First-principles data

DFT-r2SCAN predicts that RbCdAsBr<sub>3</sub>Cl<sub>3</sub> (P1) (remark: without LO-TO splitting) has a maximum zone-center phonon frequency (no LO-TO splitting) of 238 cm-1.

PET-OMAD-S (machine-learned potential) gives CdHg<sub>2</sub>ZnS<sub>4</sub> (I-42m) a G<sub>VRH</sub> of 19.72 GPa, an E<sub>VRH</sub> of 53.56 GPa, a C<sub>11</sub> of 78.54 GPa, a C<sub>12</sub> of 55.85 GPa, a C<sub>13</sub> of 55.37 GPa and a C<sub>33</sub> of 76.10 GPa.

DFT-PBEsol gives TaIrPtNi (Pmmm) an electronic DOS in a window of about ±0.2 eV centered on the Fermi energy of 0.280 states/eV per atom, an average v<sub>F</sub> of 3.746 10⁵ m/s, a G<sub>VRH</sub> of 146.3 GPa, an E<sub>VRH</sub> of 376.7 GPa, an isotropic Poisson ratio (VRH) of 0.287 and a v<sub>L</sub> (polycrystal) of 5.150 km/s.

DFT-r2SCAN gives LaYCuZn (F-43m) a ρ<sub>calc</sub> of 6.248 g cm⁻³, a nearest-neighbor distance averaged over all atoms of 3.134 Å, a cell parameter a of 7.238 Å and an average distance from the Cu site to its 8 nearest neighbors of 3.134 Å.

DFT-HSE06 predicts that Rb<sub>2</sub>La<sub>2</sub>SSe<sub>3</sub> (P3m1) has a calculated direct band gap of 3.472 eV and a harmonic mean of the directional hole effective masses of 0.772 m_0.

PET-MAD-S 1.6 (machine-learned potential) predicts that RuPb<sub>2</sub> (I4/mcm) (at a pressure of 4.5 GPa) has a softest optical mode frequency at q = 0 (negative if unstable) of 61.48 cm-1.

r2SCAN+SOC predicts that Ta3VSn4 (Amm2) (remark: doubtful: it includes the strain energy of another functional's geometry) has an enthalpy of mixing ΔH<sub>mix</sub> from the I4/mmm end members VSn and TaSn of 21.05 meV atom⁻¹.

DFT (LDA) predicts that K<sub>2</sub>TeBr<sub>4</sub>I<sub>2</sub> (I4/m) has a formation energy from the elements of -1.26 eV per atom.